Computed values

| formula | symmetry | system | functional | result | experiment |
|---|---|---|---|---|---|
| 1T-zirconium(IV) telluride | P-3m1, #164 | -2% [11-20] uniaxial strain | r2SCAN+D3(BJ) | DOS within ~0.2 eV of EF 0.246 states/eV per atom; average electron speed at the Fermi level 4.252 10⁵ m/s; strain energy Es 2.985 meV atom⁻¹; uniaxial stress (tension positive) -1.511 GPa | - |
| Heusler FeCo2Ga | - | 1.5 GPa | WC | magnetic moment 1.25 μ_B/atom | FeCo2Ga (Fm-3m) at ambient pressure: saturation moment per atom 1.3 μB (low temperature compared to Tc, SQUID magnetometry) |